Computed values

compound, symmetry, functional, result
BaLi2SiO4, P63cm, DFT-r2SCAN, average on-site IFC (Li) 87 N/m; average on-site IFC (Ba) 104 N/m; average on-site IFC (Si) 731 N/m; average on-site IFC (O) 256 N/m
TbCsSiS4, P212121, r²SCAN+rVV10, average on-site IFC (Cs) 29 N/m; average on-site IFC (Tb) 129 N/m; average on-site IFC (Si) 325 N/m; average on-site IFC (S) 143 N/m
BaMgTe2, Pnma, r²SCAN+rVV10, average on-site IFC (Ba) 57 N/m; average on-site IFC (Mg) 57 N/m; average on-site IFC (Te) 69 N/m
ZnMg2N2, C2/m, DFT-r2SCAN, average on-site IFC (Mg) 173 N/m; average on-site IFC (Zn) 178 N/m; average on-site IFC (N) 219 N/m
Co3Mg2O8, P-1, r²SCAN+U, average on-site IFC (Mg) 130 N/m; average on-site IFC (Co) 565 N/m; average on-site IFC (O) 257 N/m
Li2TaO3, Fddd, DFT-r2SCAN, average on-site IFC (Li) 50 N/m; average on-site IFC (Ta) 515 N/m; average on-site IFC (O) 205 N/m
ScAgO2, P63/mmc, DFT-r2SCAN, average on-site IFC (Ag) 129 N/m; average on-site IFC (Sc) 238 N/m; average on-site IFC (O) 192 N/m
Tm2BaSe4, Pnma, r²SCAN+rVV10, average on-site IFC (Ba) 73 N/m; average on-site IFC (Tm) 123 N/m; average on-site IFC (Se) 97 N/m
ZrCa2Se4, Pbam, r²SCAN+rVV10, average on-site IFC (Ca) 74 N/m; average on-site IFC (Zr) 126 N/m; average on-site IFC (Se) 98 N/m
NiCrF6, R-3, r²SCAN+U, average on-site IFC (Ni) 214 N/m; average on-site IFC (Cr) 579 N/m; average on-site IFC (F) 147 N/m
Cr2GaScO6, R3, r²SCAN+U, average on-site IFC (Sc) 269 N/m; average on-site IFC (Ga) 253 N/m; average on-site IFC (Cr) 361 N/m; average on-site IFC (O) 229 N/m
Pd3S, Cmcm, DFT-r2SCAN, average on-site IFC (Pd) 122 N/m; average on-site IFC (S) 171 N/m
CrCu3Se4, P-43m, DFT-r2SCAN, average on-site IFC (Cu) 85 N/m; average on-site IFC (Cr) 232 N/m; average on-site IFC (Se) 141 N/m
AlBa2SbO6, Fm-3m, DFT-r2SCAN, average on-site IFC (Ba) 164 N/m; average on-site IFC (Al) 179 N/m; average on-site IFC (Sb) 536 N/m; average on-site IFC (O) 177 N/m
Gd2SiO5, C2/c, DFT-r2SCAN, average on-site IFC (Gd) 228 N/m; average on-site IFC (Si) 733 N/m; average on-site IFC (O) 251 N/m
Cr3B4, Immm, DFT-r2SCAN, average on-site IFC (Cr) 234 N/m; average on-site IFC (B) 277 N/m
Dy2O2CN2, P-3m1, DFT-r2SCAN, average on-site IFC (Dy) 255 N/m; average on-site IFC (C) 871 N/m; average on-site IFC (O) 205 N/m; average on-site IFC (N) 491 N/m
Sm2US5, Pnma, DFT-r2SCAN, average on-site IFC (Sm) 107 N/m; average on-site IFC (U) 185 N/m; average on-site IFC (S) 106 N/m
purple plague (Al2Au), -, DFT-r2SCAN, average on-site IFC (Au) 155 N/m; average on-site IFC (Al) 106 N/m
AcSI, R-3m, r²SCAN+rVV10, average on-site IFC (Ac) 122 N/m; average on-site IFC (S) 102 N/m; average on-site IFC (I) 40 N/m
CuTiSi, Pnma, DFT-r2SCAN, average on-site IFC (Ti) 156 N/m; average on-site IFC (Cu) 139 N/m; average on-site IFC (Si) 196 N/m
YGe, Pnma, DFT-r2SCAN, average on-site IFC (Y) 118 N/m; average on-site IFC (Ge) 104 N/m
Sc2CaO4, Fd-3m, DFT-r2SCAN, average on-site IFC (Ca) 170 N/m; average on-site IFC (Sc) 248 N/m; average on-site IFC (O) 178 N/m
Zr3O3N2, Cmcm, DFT-r2SCAN, average on-site IFC (Zr) 339 N/m; average on-site IFC (O) 189 N/m; average on-site IFC (N) 265 N/m
PrK2Cl5, Pnma, r²SCAN+rVV10, average on-site IFC (K) 32 N/m; average on-site IFC (Pr) 155 N/m; average on-site IFC (Cl) 57 N/m
SrMg3(CO3)4, R32, DFT-r2SCAN, average on-site IFC (Sr) 145 N/m; average on-site IFC (Mg) 156 N/m; average on-site IFC (C) 920 N/m; average on-site IFC (O) 412 N/m
SnLa2S5, Pbam, DFT-r2SCAN, average on-site IFC (La) 113 N/m; average on-site IFC (Sn) 146 N/m; average on-site IFC (S) 100 N/m
CoMn5O12, C2/m, r²SCAN+U+rVV10, average on-site IFC (Co) 509 N/m; average on-site IFC (Mn) 463 N/m; average on-site IFC (O) 254 N/m
Cd2Sb2O7, Fd-3m, DFT-r2SCAN, average on-site IFC (Cd) 114 N/m; average on-site IFC (Sb) 600 N/m; average on-site IFC (O) 230 N/m
In2Bi4S9, P-3c1, r²SCAN+rVV10, average on-site IFC (Bi) 95 N/m; average on-site IFC (In) 101 N/m; average on-site IFC (S) 86 N/m
Pb3Li14K2O14, Immm, DFT-r2SCAN, average on-site IFC (K) 25 N/m; average on-site IFC (Li) 89 N/m; average on-site IFC (Pb) 362 N/m; average on-site IFC (O) 151 N/m
Y2Cu2O2SeS, P4mm, DFT-r2SCAN, average on-site IFC (Y) 202 N/m; average on-site IFC (Cu) 39 N/m; average on-site IFC (O) 196 N/m; average on-site IFC (Se) 97 N/m; average on-site IFC (S) 107 N/m